DFT results

hydrogen-terminated silicon (100)-(2×1) with singly capped dimer atoms, modified by adding 5.1 × 10¹⁴ cm⁻² of HCl, recoil ejection of Cl from the surface, topmost Cl, bonded to 1 surface Si atom, initial velocity along the outward normal, 1.18 nm² supercell, T = 0 K; r²SCAN; chlorine–silicon bond length to the surface before the kick: 2.04 angstrom; net Bader charge of the kicked chlorine atom prior to recoil: -0.73 e